Simulation summary

Calculations on the reaction CO2* → CO* + O* on Ni/Si-terminated NiSi(111) with RPBE//rev-vdW-DF2 yield an E_a from the adsorbed reactant of 0.55 eV and an E_a,app (from the gas-phase reactant) of 0.25 eV.
Calculations on the reaction AlClF* → AlF* + Cl* on Al-terminated RuAl(100) with r2SCAN+rVV10//rev-vdW-DF2 (remark: the same calculation in rev-vdW-DF2 missed its lab check) yield an E_a from the adsorbed reactant of 0.56 eV.
Calculations on CH3CH(CH3)OH* dissociation to CH3CH(CH3)O* and H* on the Ru(0001) surface with 1.9 preadsorbed EtCp ligands per nm² (supercell area of 1.59 nm²) with rev-vdW-DF2 (remark: this method missed its lab check on clean surfaces' barriers) yield an E_a from the adsorbed reactant of 0.49 eV.
Calculations on the reaction SiH2Cl2* → SiHCl2* + H* on Mo(321) with rev-vdW-DF2 (remark: this method missed its lab check; it probably has a faster way to split; the saddle is mainly another motion than the bond's breaking; further bonds break past the saddle) yield an E_a from the adsorbed reactant of 0.07 eV and an E_a,app (from the gas-phase reactant) of -0.76 eV.
Calculations on the elementary step SiH2Cl2* + * → SiHCl2* + H* on Rh(211) with optB88-vdW//rev-vdW-DF2 (remark: the same calculation in rev-vdW-DF2 missed its lab check; it probably has a faster way to split; the saddle is mainly another motion than the bond's breaking; further bonds break past the saddle) yield an E_a from the adsorbed reactant of 0.12 eV and an E_a,app (from the gas-phase reactant) of -0.80 eV.
Calculations on splitting of CH3C(CH)O* into co-products CH3CO* and CH* on the (211) face of iridium with rev-vdW-DF2 (remark: this method missed its lab check) yield an E_a from the adsorbed reactant of 1.00 eV.
With RPBE//rev-vdW-DF2, we obtain for the cyclo[C(CH2CH3)(SiCl3)CHCHCHCH](ad) → C2H5C5H4(ad) + SiCl3(ad) step on the mixed Ru/Si termination of CsCl-type RuSi(110) (remark: a much lower path may exist; the reactant is unbound in this method, so this means little) an E_a from the adsorbed reactant of 1.54 eV.
With optB88-vdW//rev-vdW-DF2, we obtain for the dissociation AlF* → Al* + F* on Al/Ni-terminated NiAl(110) (remark: the same calculation in rev-vdW-DF2 missed its lab check) an E_a from the adsorbed reactant of 1.24 eV and an E_a,app (from the gas-phase reactant) of -0.85 eV.
With r2SCAN+rVV10//rev-vdW-DF2, we obtain for Me-amd* + SiCl* formation from SiClN(C(CH3)(NCH3))(CH3)* on (100)-oriented, Co/Si-terminated CoSi (Me-amd: N,N'-dimethylacetamidinate) (remark: the same calculation in rev-vdW-DF2 missed its lab check; the slab's lower magnetic state isn't used) an E_a from the adsorbed reactant of 0.04 eV.
With r2SCAN+rVV10//rev-vdW-DF2, we obtain for AlH(CH3)2* → AlH(CH3)* + CH3* on Al/Sc-terminated Al3Sc(111) (remark: the same calculation in rev-vdW-DF2 missed its lab check) an E_a from the adsorbed reactant of 0.53 eV and an E_a,app (from the gas-phase reactant) of -1.28 eV.
With optB88-vdW//rev-vdW-DF2, we obtain for the elementary step SiFN(CH3)2* + * → SiN(CH3)2* + F* on tetragonal WSi2(112) with Si termination (remark: the same calculation in rev-vdW-DF2 missed its lab check) an E_a from the adsorbed reactant of 0.83 eV.
With optB88-vdW//rev-vdW-DF2, we obtain for the reaction Mo(N(CH3)2)* → Mo(CH3NCH2)* + H* on Si-terminated Mo3Si(110) (remark: the same calculation in rev-vdW-DF2 missed its lab check; the barrier may be too low, as DFT didn't follow the whole path) an E_a from the adsorbed reactant of 0.92 eV.
Calculations on the reaction SiN(C(CH3)(NCH(CH3)2))(CH(CH3)2)* → iPr-amd* + Si* on Cu(111) (iPr-amd: N,N'-diisopropylacetamidinate) with optB88-vdW//rev-vdW-DF2 (remark: the same calculation in rev-vdW-DF2 missed its lab check) yield an E_a from the adsorbed reactant of 0.83 eV.
With r2SCAN+rVV10//rev-vdW-DF2, we obtain for the reaction MoOCl3* → MoOCl2* + Cl* on Mo/Si-terminated tetragonal MoSi2(110) (remark: the same calculation in rev-vdW-DF2 missed its lab check) an E_a from the adsorbed reactant of 0.30 eV and an E_a,app (from the gas-phase reactant) of -4.39 eV.
Calculations on the reaction AlH3Cl* → AlH2Cl* + H* on Al-terminated Al3Ti(110) with r2SCAN+rVV10//rev-vdW-DF2 (remark: the same calculation in rev-vdW-DF2 missed its lab check; the saddle is mainly another motion than the bond's breaking) yield an E_a from the adsorbed reactant of 0.20 eV.
Calculations on the reaction cyclo[CH2CH2CH2CHCHCH]* → chd* + H* on Si-terminated C54-TiSi2(111) (chd: 1,3-cyclohexadiene) with r2SCAN+rVV10//rev-vdW-DF2 (remark: the same calculation in rev-vdW-DF2 missed its lab check) yield an E_a from the adsorbed reactant of 1.03 eV.
Calculations on the surface reaction MoO(NH2)Cl(ads) → MoO(HCl)(NH)(ads) on Mo/N-terminated β-Mo2N(001) with rev-vdW-DF2 (remark: this method missed its lab check) yield an E_a from the adsorbed reactant of 2.99 eV.
With optB88-vdW//rev-vdW-DF2, we obtain for cleavage of CH2CH* into CH2* and CH* on γ-TiAl(110) terminated by Al (remark: the same calculation in rev-vdW-DF2 missed its lab check) an E_a from the adsorbed reactant of 0.85 eV.
With rev-vdW-DF2, we obtain for the elementary step Ta(HBr)(NH)Br3(ad) → Ta(NH)Br3(ad) + HBr(ad) on ε-TaN(10-11) terminated by N atoms (remark: this method missed its lab check) an E_a from the adsorbed reactant of 0.09 eV.
Calculations on CH3N(CH3)CHC(CH3)O dissociation into CH3N(CH)CH3 and CH3CO on the Ni-terminated (100) surface of δ-Ni2Si (lattice axes b < a < c) with r2SCAN+rVV10//rev-vdW-DF2 (remark: the same calculation in rev-vdW-DF2 missed its lab check) yield an E_a from the adsorbed reactant of 1.38 eV.
With rev-vdW-DF2, we obtain for the elementary step CH3CH(CH2)OH* + * → CH3C(CH2)OH* + H* on Co(0001) (remark: this method missed its lab check) an E_a from the adsorbed reactant of 0.20 eV.
Calculations on the reaction SiH2I2* → SiH2I* + I* on Si-terminated PtSi(011) (axes b < a < c) with r2SCAN+rVV10//rev-vdW-DF2 (remark: the same calculation in rev-vdW-DF2 missed its lab check) yield an E_a from the adsorbed reactant of 0.08 eV and an E_a,app (from the gas-phase reactant) of -0.56 eV.
With optB88-vdW//rev-vdW-DF2, we obtain for cleavage of fluorine from surface-bound SiHF2, with SiHF and F both staying adsorbed, on CoSi2(111) terminated by silicon (remark: the same calculation in rev-vdW-DF2 missed its lab check) an E_a from the adsorbed reactant of 0.51 eV.
With RPBE//rev-vdW-DF2, we obtain for Al(CH3)F* → Al(CH3)* + F* on Al/Co-terminated CoAl(110) an E_a from the adsorbed reactant of 0.62 eV.